- HgCdTe2 (space group P-4m2), holes: r2SCAN + SOC (remark: The undoped crystal's own electrons and holes change the coefficient by 10 μV/K or more up to 10¹⁸ per cm³ at 300 K, up to 10¹⁹ at 600 K and up to 10¹⁹ at 900 K, and the second set's often at heavier doping and lower temperature too. Those values, of which some even have their sign reversed, hang on the gap, and on giving electrons and holes the same relaxation time. r2SCAN usually makes a gap too narrow. HSE06 gives these bands a gap of 0.45 eV) highest power factor over relaxation time (with a coefficient of at least 100 microvolt per K, 900 K) 29 ×10¹⁰ W/(m K² s)
- sulfohalite (Na₆(SO₄)₂ClF), p-type transport: r2SCAN + SOC (remark: The holes are so heavy that they may hop rather than move in bands, which the calculation assumes) highest power factor over relaxation time (300 K) 4.9 ×10¹⁰ W/(m K² s), highest power factor over relaxation time (600 K) 7.2 ×10¹⁰ W/(m K² s), highest power factor over relaxation time (900 K) 7.3 ×10¹⁰ W/(m K² s)
- sinhalite (MgAlBO₄), p-type transport: r2SCAN + SOC highest power factor over relaxation time (300 K) 13 ×10¹⁰ W/(m K² s), highest power factor over relaxation time (600 K) 22 ×10¹⁰ W/(m K² s), highest power factor over relaxation time (900 K) 25 ×10¹⁰ W/(m K² s)
- Cd8Te7Se (space group F-43m), electrons: HSE06 + SOC highest power factor over relaxation time (300 K) 1.3 ×10¹⁰ W/(m K² s), highest power factor over relaxation time (600 K) 3.4 ×10¹⁰ W/(m K² s), highest power factor over relaxation time (900 K) 6.2 ×10¹⁰ W/(m K² s)
- BaPt2S3 (space group P41212), holes: HSE06 + SOC highest power factor over relaxation time (with a coefficient of at least 100 microvolt per K, 300 K) 5.1 ×10¹⁰ W/(m K² s)
- C16H16I2O14Zn2 (space group C2), electrons: HSE06 + SOC (remark: The electrons are so heavy that they may hop rather than move in bands, which the calculation assumes) highest power factor over relaxation time (300 K) 1.2 ×10¹⁰ W/(m K² s), highest power factor over relaxation time (600 K) 0.75 ×10¹⁰ W/(m K² s), highest power factor over relaxation time (900 K) 0.71 ×10¹⁰ W/(m K² s)
- AgZn₂BO₄ (space group I4̄2m), p-type transport: HSE06 + SOC highest power factor over relaxation time (300 K) 27 ×10¹⁰ W/(m K² s), highest power factor over relaxation time (600 K) 57 ×10¹⁰ W/(m K² s), highest power factor over relaxation time (900 K) 76 ×10¹⁰ W/(m K² s)
- NaSi (space group C2/c), p-type transport: HSE06 + SOC highest power factor over relaxation time (300 K) 16 ×10¹⁰ W/(m K² s), highest power factor over relaxation time (600 K) 35 ×10¹⁰ W/(m K² s), highest power factor over relaxation time (900 K) 48 ×10¹⁰ W/(m K² s)